First-principles data

Q: What does vdW-DF2 give for 1,2,4-triazole adsorbed on Ru(0001), with a quarter layer of O in hcp hollows (2×2) (coverage 0.99 per nm², intact) (remark: not checked against measurements)?
A: The adsorption energy (negative if bound) is -1.29 eV.

Task: estimate the optB86b-vdW on r2SCAN geometries result for Mo on Ti's site in TiSi2 in Fddd (remark: not checked against measurements).
Answer: solution energy (against bulk Mo and bulk Ti) 0.19 eV

Task: estimate the r2SCAN+rVV10 result for a vacuum-separated HfO2 (-111) slab containing 6 cation layers and constructed from the monoclinic structure (space group P21/c) (bare, doped with 2 Sm for Hf and 1 O vacancy per 44 Å² cell, dopants in the middle layers) (remark: not checked against measurements).
Answer: solution energy (taking up bixbyite Sm2O3 and giving off monoclinic HfO2) 0.891 eV per Sm and magnitude of the change on doping in the vacuum-level step 0.64 eV

Task: estimate the B2GP-PLYP-D3(BJ)//ωB97X-D3(BJ) result for the gas-phase dissociative electron attachment e⁻ + BCl2(OtBu) → BCl2⁻ + OtBu (remark: not checked against measurements).
Answer: thermochemical threshold energy at 0 K 4.61 eV

Q: What does transition-state theory on r2SCAN+rVV10 give for the reaction Ru(tmm)(CO)3 → C7H5O3Ru* + H* (by C-H scission; Ru(tmm)(CO)3 = tricarbonyl(trimethylenemethane)ruthenium) at a full inhibitor layer of butanethiol (bound by BuSH → C4H9S* + ½ H2; 5.9 per nm²), less one molecule per cell, on Mo(110) (clean surface) (1.54 nm² cell, gas at 10 Pa) (remark: not checked against measurements; an unconfirmed saddle; assumes that the H is carried off; with estimated vibrations)?
A: The log10 of the net rate per site in s⁻¹, ignoring competing reactions (150 °C) is -6.1, the log10 of the net rate per site in s⁻¹, ignoring competing reactions (250 °C) is -5.5 and the log10 of the net rate per site in s⁻¹, ignoring competing reactions (350 °C) is -5.1.

Q: What does r2SCAN-D4//ωB97X-D3(BJ) give for MnH(CO)5(g) dissociating to MnH(CO)4(g) and CO(g) (remark: not checked against measurements)?
A: The bond dissociation energy at 0 K is 2.08 eV.

Task: estimate the one-shot HSE06 on r2SCAN+rVV10 orbitals and geometries result for a freestanding HfO2 membrane with (010) faces and 8 cation layers, derived from the polar oIII polymorph (Pca2_1) (polar axis c, with 2 H2O taken up on each face per 26 Å² cell) (remark: this method missed its lab check; sensitive to the arrangement of H; the k-mesh can miss a band edge).
Answer: ionisation energy (from the bulk band edge, mean of both faces) 8.02 eV

Q: What does r2SCAN on r2SCAN+rVV10 geometries give for a surface O atom (bonded to 2 Al, and to Si of the adsorbate; 0.4 Å above the adsorbate-free surface's top heavy atom) beside reacted SiMe3F (split into C2H6FSi (on Al and O) and CH3 (on Al)) on clean α-Al2O3(0001) slab (coverage 0.73 per nm²) (remark: other products may be lower)?
A: The Bader charge of O (ground state) is -1.67 e and the Bader charge of O (with the core hole, counting its charge) is -0.97 e.

Task: estimate the r2SCAN+rVV10 result for P on Te's site in 2H-MoTe2 in P63/mmc.
Answer: unpaired electrons (charge 0) 1, unpaired electrons (charge -1) 0.0 and local moment on the P atom (charge 0, in its PAW sphere) 0.12 μB

Q: What does rev-vdW-DF2 give for the oxygen atom adsorbed on the (110) surface of niobium (1.6 O atoms/nm², most stable site)?
A: The height of O above the clean surface's top atoms is 1.16 Å, the distance from O to the nearest Nb is 2.03 Å and the Bader charge of O is -1.18 e.

Q: What does RPBE + Boltzmann transport with electron-phonon scattering give for Au2Be in I4/mmm (remark: the same calculation in r2SCAN missed its lab check on Hall coefficients for a constant mean free path; the functionals disagree on the Hall coefficient's sign)?
A: The ordinary weak-field Hall coefficient at 295 K (negative if electron-like) (field along a) is -0.658 ×10⁻¹⁰ m³/C, the ordinary weak-field Hall coefficient at 295 K (negative if electron-like) (field along c) is -0.214 ×10⁻¹⁰ m³/C, the ordinary weak-field Hall coefficient at 295 K (negative if electron-like) (averaged over directions) is -0.510 ×10⁻¹⁰ m³/C and the phonon-limited Hall mobility at 295 K (from the means over directions) is 5.6 cm²/(V s).

Q: What does transition-state theory on HSE06-D3(BJ)//r2SCAN+rVV10 with a ωB97M-V cluster correction give for the reaction SiH2Cl2(g) → SiH2Cl* + Cl* (dissociative adsorption) at the two atoms of one dimer (bare Si and bare Si) on Si(001)-(2×1) with H on the surrounding sites and one subsurface C atom right under the reaction site (2.36 nm² cell) (remark: r2SCAN+rVV10 missed its lab check on barriers)?
A: The log10 of the rate of crossing the barrier in s⁻¹ (from the gas at 1 Torr, per free site, 400 °C) is 4.3, the log10 of the rate of crossing the barrier in s⁻¹ (from the gas at 1 Torr, per free site, 600 °C) is 3.7, the log10 of the rate of crossing the barrier in s⁻¹ (from the gas at 1 Torr, per free site, 800 °C) is 3.3, the log10 of the rate of crossing the barrier in s⁻¹ (from the gas at 1 Torr, per free site, 1000 °C) is 3.0, the log10 of the rate constant of crossing the barrier in s⁻¹ (from the adsorbed state, 400 °C) is 11.2 and the log10 of the rate constant of crossing the barrier in s⁻¹ (from the adsorbed state, 600 °C) is 11.3.